HSE06 on r2SCAN+rVV10 geometries gives Li and Hf co-doped wurtzite GaN (4.17% and 8.33% of cation sites, respectively) (fully relaxed, one Ga42Hf4Li2N48 SQS, uniform switching through the layered hexagonal (P6_3/mmc) structure) (remark: not checked against measurements) a polarisation switching barrier of 368.8 meV per formula unit.
HSE06 on r2SCAN+rVV10 geometries predicts that Mg and Ti co-doped wurtzite AlN (16.7% and 16.7% of cation sites, respectively) ((0001) film, +3% biaxial strain, Al32Mg8Ti8N48 SQS cell, homogeneous polarization switching via the h-BN-like structure) (remark: not checked against measurements) has a polarisation switching barrier of 71.3 meV per formula unit.
r2SCAN+rVV10 gives polar orthorhombic (Pca21) Hf0.5Zr0.5O2 with Er on 6.25% of the cation sites and compensating vacancies on 1.56% of the O sites ((001) film at 0% biaxial strain, one quasi-random Hf15Zr15Er2O63 cell, uniform polarization reversal with oxygen crossing the cation planes, through Pbcm) (remark: not checked against measurements) a polarisation switching barrier of 150.4 meV per formula unit, a ΔE(reversed − initial), same dopant site occupancy of 3.3 meV per formula unit and a P_s along c (ΔP/2) of 66.6 μC/cm2.
r2SCAN gives polar orthorhombic (Pca21) Hf0.25Zr0.75O2 with Mg on 3.12% of the cation sites and compensating vacancies on 1.56% of the O sites (stress-free, one quasi-random Zr24Hf7MgO63 cell, uniform polarization reversal through the tetragonal structure) (remark: not checked against measurements) a polarisation switching barrier of 37.9 meV per formula unit, a ΔE(reversed − initial), same dopant site occupancy of 9.7 meV per formula unit and a P_s along c (ΔP/2) of 47.5 μC/cm2.
HSE06 on r2SCAN+rVV10 geometries predicts that charge-compensated Al/Gd co-doped polar orthorhombic Hf0.5Zr0.5O2 (Pca2_1) with Al on 6.25% and Gd on 6.25% of cation sites and vacancies on 3.12% of O sites (cell relaxed to zero stress, single Hf14Zr14Al2Gd2O62 SQS, lowest-energy polarization inversion path found with no imposed uniformity, 32 f.u.) (remark: not checked against measurements) has a polarisation switching barrier of 55.1 meV per formula unit.
PBEsol gives Sr,Ta-codoped polar orthorhombic Hf0.5Zr0.5O2 (Pca2₁) with 3.12% Sr and 6.25% Ta on the cation sites (zero external stress, single Zr15Hf14Ta2SrO64 SQS cell, concerted ferroelectric switching by O migration across the cation layers via Pbcm) (remark: not checked against measurements) a polarisation switching barrier of 140.9 meV per formula unit, a ΔE(reversed − initial), same dopant site occupancy of -0.9 meV per formula unit and a P_s along c (ΔP/2) of 66.8 μC/cm2.
HSE06 on r2SCAN+rVV10 geometries gives AlN in the wurtzite structure with 25% Mg and 25% Zr cation substitution in the form of all-dopant cation columns along the c direction (stress-free Al24Mg12Zr12N48 supercell, lowest-barrier unconstrained polarization reversal pathway found in 48 f.u.) (remark: not checked against measurements) a polarisation switching barrier of 48.4 meV per formula unit.
HSE06 on r2SCAN+rVV10 geometries predicts that HfO2 (polar orthorhombic Pca2₁) doped with La on 6.25% of the cation sublattice and charge-balanced by vacancies on 1.56% of O sites (film orientation (001), biaxial strain -1%, one Hf30La2O63 SQS, switching path: uniform, via tetragonal) (remark: not checked against measurements; the tetragonal structure is distorted) has a polarisation switching barrier of 68.5 meV per formula unit.